DFT results

At the r2SCAN+rVV10 level, PbSbSe₂F (space group P4/nmm) shows a density-of-states mass of conduction electrons of 1.2 m_e, a NC (300 K) of 3.5e+19 per cm³, an energy separation between the two lowest conduction bands of 0.00 eV, an effective mass (holes) of 0.062 m_e, a hole DOS mass mdh of 0.50 m_e and a VB effective density of states at 300 K of 9e+18 per cm³.
At the DFT (r2SCAN) level, Rb2HgNp3O12 (space group C2/m) shows a density-of-states mass of conduction electrons of 21 m_e, a NC (300 K) of 2.3e+21 per cm³, an energy offset of the next same-spin conduction band of 0.01 eV, an energy separation to the opposite-spin conduction band minimum of 0.01 eV, a hole DOS mass mdh of 19 m_e and a VB effective density of states at 300 K of 2.1e+21 per cm³.
According to DFT (r2SCAN), CuLi₂F₄ (space group P4₁22) has a density-of-states mass of conduction electrons of 35 m_e, a NC (300 K) of 5.2e+21 per cm³, an energy offset of the next same-spin conduction band of 0.00 eV, a hole DOS mass mdh of 34 m_e, a VB effective density of states at 300 K of 5.1e+21 per cm³ and an E(VB) − E(VB−1) in the spin channel of the valence-band maximum of 0.00 eV.
At the DFT (r2SCAN) level, WCaO₄ (space group P2₁/c) shows a density-of-states mass of conduction electrons of 1.8 m_e, a NC (300 K) of 5.8e+19 per cm³, an energy separation between the two lowest conduction bands of 1.62 eV, an effective mass (holes) of 2.2 m_e, a hole DOS mass mdh of 2.0 m_e and a VB effective density of states at 300 K of 7.2e+19 per cm³.
According to DFT (r2SCAN), Al₂HgO₄ (space group I4̄) has a density-of-states mass of conduction electrons of 0.39 m_e, a NC (300 K) of 6.1e+18 per cm³, an effective mass (holes) of 3.6 m_e, a hole DOS mass mdh of 12 m_e, a VB effective density of states at 300 K of 1e+21 per cm³ and an energy spacing of the two uppermost valence bands of 0.33 eV.
According to r2SCAN+rVV10, Tl₅FrBr₆ (space group C2/m) has a density-of-states mass of conduction electrons of 0.59 m_e, a NC (300 K) of 1.1e+19 per cm³, an energy separation between the two lowest conduction bands of 0.40 eV, an effective mass (holes) of 1.0 m_e, a hole DOS mass mdh of 1.4 m_e and a VB effective density of states at 300 K of 4.1e+19 per cm³.
According to DFT (r2SCAN), Sn₂PtRuNb₂ (space group I4̄2d) has a density-of-states mass of conduction electrons of 0.67 m_e, a NC (300 K) of 1.4e+19 per cm³, an energy separation between the two lowest conduction bands of 0.00 eV, an effective mass (holes) of 1.2 m_e, a hole DOS mass mdh of 3.9 m_e and a VB effective density of states at 300 K of 2e+20 per cm³.
According to DFT (r2SCAN), Cr₃RbS₃ (space group P6₃/m) has a density-of-states mass of conduction electrons of 4.0 m_e, a NC (300 K) of 2e+20 per cm³, an energy offset of the next same-spin conduction band of 0.01 eV, an effective mass (holes) of 8.3 m_e, a hole DOS mass mdh of 13 m_e and a VB effective density of states at 300 K of 1.1e+21 per cm³.